Simulation summary

formula; space group; system; functional; remark; result
(100) SrPdAgSi2 surface; I-4m2; t_film = 8.7 Å; DFT-LDA; -; density of states within about 0.2 eV of the Fermi energy 0.562 states/eV per atom
PrAu2Si2; I4/mmm; -; r2SCAN meta-GGA; -; "density of states within about 0.2 eV of the Fermi energy 0.503 states/eV per atom; electron spin polarization in an energy window around E_F 46.87 %; maximum site-projected spin moment 1.998 μB"
CoPd; P-6m2; -; HSE06 hybrid DFT; doubtful: the cells may be in different spin or electronic states, so their differences needn't come from the stated change; "density of states within about 0.2 eV of the Fermi energy 0.428 states/eV per atom; electron spin polarization in an energy window around E_F -51.00 %"
(100) Ta2WB2 surface; P4/mbm; t_film = 12.1 Å; r²SCAN+SOC; -; density of states within about 0.2 eV of the Fermi energy 0.387 states/eV per atom
Y3CuAl3Ge2; P-62m; -; HSE06 hybrid DFT; -; density of states within about 0.2 eV of the Fermi energy 0.361 states/eV per atom
(10-10) ScAl2 surface; P6_3/mmc; t_film = 4.6 Å; HISS; -; density of states within about 0.2 eV of the Fermi energy 0.426 states/eV per atom
(11-20) CoNiCu4 surface; P3m1; t_film = 3.7 Å; r2SCAN meta-GGA; -; "density of states within about 0.2 eV of the Fermi energy 0.489 states/eV per atom; electron spin polarization in an energy window around E_F -35.98 %; maximum site-projected spin moment 2.051 μB"
Zr3Rh2AuAl3; P-62m; (10-10) surface, 18.8 Å film; MS-B86bl; -; density of states within about 0.2 eV of the Fermi energy 0.538 states/eV per atom